DFT (r2SCAN) predicts that Sc4PtAl (F-43m) has a shear modulus of 35 GPa and a Young's modulus of 93 GPa.
r2SCAN+rVV10 gives Ag2CuSbSe4 (I-42m, #121) a shear modulus of 14 GPa and a Young's modulus of 38 GPa.